Computed values

| Compound | Space group | System | Method | Remark | Result | experimental value |
|---|---|---|---|---|---|---|
| SnLa2Br2 | R-3m | - | HSE06+D3 | - | V/N 36 Å³/atom | - |
| PbSnPd6Mg4 | C2/m | - | HISS | - | N(E) within ~0.4 eV of EF 0.277 states/eV per atom | - |
| Ir3AgCu4 | Cm | -1% biaxial strain in the (001) plane | DFT-PBEsol | - | N(E) within ~0.2 eV of EF 1.045 states/eV per atom; strain energy 2.560 meV per atom; direction-averaged in-plane stress σip (positive for tension) -3.245 GPa | - |
| Al8Fe4Hf | I4/mmm | at 5 GPa | DFT-PBEsol | - | N(E) within ~0.4 eV of EF 0.529 states/eV per atom; spin polarization around the Fermi energy -13.50 %; maximum atom-resolved spin moment 1.198 Bohr magnetons; magneto-crystalline anisotropy energy per atom (positive values indicate an easy axis) -0.108 meV per atom; magnetocrystalline anisotropy energy per unit volume (positive values favor an easy axis) -1.314 MJ/m³; element-resolved orbital moment for the most magnetic element 0.028 Bohr magnetons | - |
| ScAl3N4 | Amm2 | C2 order | revTPSS | doubtful: it includes the strain energy of another functional's geometry | E − E(Amm2 ordering) 0.001 meV per atom | - |
| Au (gold) | - | +0.75% biaxial strain in the (111) plane | PET-OMAD-S (machine-learned potential) | - | strain energy 0.630 meV per atom; direction-averaged in-plane stress σip (positive for tension) 0.771 GPa | - |
| Sc4Sb2AsP | P-3m1 | - | SevenNet-0 (machine-learned potential) | - | formation enthalpy -1.2 eV/atom | - |
| ZrS (zirconium monosulfide) | P4/nmm | -1.5% biaxial strain in the (110) plane | DFT (LDA) | - | calculated E_gap 0.0 eV | unstrained ZrS (NaCl type, Fm-3m): band gap = 0 eV (a metal, no gap) |
| Pd8Pt4TiZr3 | I4/mmm | - | DFT (LDA) | doubtful: it includes the strain energy of another functional's geometry | formation enthalpy -0.9 eV/atom | - |
| BaAg2SnSSe3 | Cm | - | DFT-PBEsol | - | calculated E_gap 0.0 eV | - |
| Cu2NbVO6 | R3 | -1.5% uniaxial strain along [0001] | mBJ | - | calculated min. direct gap 0.628 eV | - |
| PbMnZnF6 | P312 | - | MACE-MPA-0 (machine-learned potential) | - | minimum optical phonon frequency ω_min at the Γ point (imaginary modes negative) 70.03 cm-1 | - |